Calculated properties

## first intermediate of H₂O₂-mediated aqueous oxidation of the In-P bond in In(OH)₂(H₂O)-PH₂, a cluster representing InP, 4 further explicit waters, etchant at 1 mol/L, multistep oxidation; at this point: with the bond whole and no new group other than water on the metal after the oxidant has split
B3LYP-D4/C-PCM results
distance between the central In and the leaving P: 2.561 Å